DFT results

an isolated Pt adatom at the B-type step (triangular microfacet) on Ir(111) was studied in transition-state theory on r²SCAN+rVV10 (remark: this method missed its lab check on barriers; the program warned about an electronic state; the prefactor is assumed, and may be tenfold off), where its step-edge exchange rate per path for adatom descent at 25 °C equals 2.4e-05 s⁻¹, its step-edge exchange rate per path for adatom descent at 100 °C equals 0.059 s⁻¹, its step-edge exchange rate per path for adatom descent at 250 °C equals 420 s⁻¹ and its step-edge exchange rate per path for adatom descent at 400 °C equals 58000 s⁻¹. Within transition-state theory on PBEsol, an isolated Au adatom at the A-type step (square microfacet) of Zr(0001) (remark: the same calculation in r2SCAN+rVV10 missed its lab check on barriers; the prefactor is assumed, and may be tenfold off) is found to have a step-edge exchange rate per path for adatom descent at 25 °C of 2e+08 s⁻¹, a step-edge exchange rate per path for adatom descent at 100 °C of 1.2e+09 s⁻¹, a step-edge exchange rate per path for adatom descent at 250 °C of 8.9e+09 s⁻¹ and a step-edge exchange rate per path for adatom descent at 400 °C of 2.7e+10 s⁻¹.